BiBO3 [P21/c] was studied in r2SCAN, where its compression modulus equals 62 GPa.

ordered In0.125Ga0.875N [#8] was studied in r2SCAN, where its compression modulus equals 187 GPa.

Within r2SCAN, ErTaC2 [#166] is found to have a compression modulus of 229 GPa.

CuHg2InSe4 [#8] was studied in r2SCAN, where its compression modulus equals 52 GPa.